We ran DFT (r2SCAN) on YNiRuGa2 (I-4m2) and found that its absorption of a small sphere in water (400 to 700 nm) is 21 μm²/μm³ and its absorption of a small sphere in water (700 to 1350 nm) is 5.7 μm²/μm³.
When TiP2 (I4/mcm) is calculated with DFT (r2SCAN), the absorption of a small sphere in water (400 to 700 nm) is 9.5 μm²/μm³ and the absorption of a small sphere in water (700 to 1350 nm) is 3.3 μm²/μm³.
We ran DFT (r2SCAN) on BaMgAl2Sn (Imm2) and found that its absorption of a small sphere in water (400 to 700 nm) is 12 μm²/μm³ and its absorption of a small sphere in water (700 to 1350 nm) is 5.1 μm²/μm³.
When Ta3PtN (P2_1/m) is calculated with DFT (r2SCAN), the absorption of a small sphere in water (400 to 700 nm) is 11 μm²/μm³ and the absorption of a small sphere in water (700 to 1350 nm) is 4.7 μm²/μm³.
When Pd2CuAg6 (C2/m) is calculated with DFT (r2SCAN), the absorption of a small sphere in water (400 to 700 nm) is 27 μm²/μm³ and the absorption of a small sphere in water (700 to 1350 nm) is 4.3 μm²/μm³.
When TmRuGe (Pnma) is calculated with DFT (r2SCAN), the absorption of a small sphere in water (400 to 700 nm) is 15 μm²/μm³ and the absorption of a small sphere in water (700 to 1350 nm) is 5.5 μm²/μm³.
We ran DFT (r2SCAN) on Sc2Ru3Al2 (C2/m) and found that its absorption of a small sphere in water (400 to 700 nm) is 13 μm²/μm³ and its absorption of a small sphere in water (700 to 1350 nm) is 3.6 μm²/μm³.
When La4SnSiTe2 (P2/m) is calculated with r²SCAN+rVV10, the absorption of a small sphere in water (400 to 700 nm) is 15 μm²/μm³ and the absorption of a small sphere in water (700 to 1350 nm) is 7.0 μm²/μm³.